DFT results

With DD-PBE0 on HSE06 geometries, we obtain for Mg on Zr's site next to N on O's site in monoclinic ZrO2 [P21/c] (charge 0, spin 1/2, on the O site with 3 Zr at a mean 2.09 Å, about C1 symmetry, nucleus: Zr with 6 O at 2.11 to 2.22 Å and 1 N at 2.24 Å, 2.24 Å from the atom with the most spin) (remark: the isotropic part lacks core polarization) a Zr-91 spin-dipolar hyperfine constant A_dip (A∥ = A_iso + 2A_dip) of 0.68 MHz.